First-principles data

## Ba3O7Sr4 (Immm), -2.4% uniaxial strain parallel to [001]
r2SCAN results
lattice constant a: 3.793 Å
lattice constant b: 5.362 Å
lattice constant c: 25.83 Å
density: 5.527 g/cm³
mean distance to the nearest neighbour: 2.598 Å
shortest distance from Sr to its first shell of neighbours: 2.508 Å